{"formula": "CHfN5Nb5", "sg": "No. 99", "xc": "PBEsol", "mean atomic volume [Å^3/atom]": 10.8}
{"formula": "GeSiO4", "sg": "Cmmm", "case": "at 3 GPa", "xc": "r2SCAN", "effective mass of electrons [m_0]": 0.37}
{"formula": "Ba2O6TiZr", "sg": "No. 225", "case": "-1.6% isotropic strain within the (110) plane", "xc": "LDA+U+SOC", "mean atomic volume [Å^3/atom]": 12.9}
{"formula": "GaInSb2", "sg": "No. 156", "xc": "PBEsol", "a [Å]": 4.454, "unit-cell edge length c [Å]": 7.351, "ρ [g cm⁻³]": 5.628, "nearest-neighbor distance averaged over all atoms [Å]": 2.698}